When a Ga antisite on the N site (GaN) in wurtzite GaN (charge +2, spin 1, about C3v symmetry, nucleus: Ga with 4 N at 1.92 to 1.95 Å, 5.01 Å from the atom with the most spin, mean of 6 alike) is calculated with HSE06 (remark: the isotropic part lacks core polarization), the ⁶⁹Ga isotropic hyperfine coupling is 13.6 MHz and the dipolar hyperfine coupling T(⁶⁹Ga) (A∥ = A_iso + 2T) is 1.82 MHz.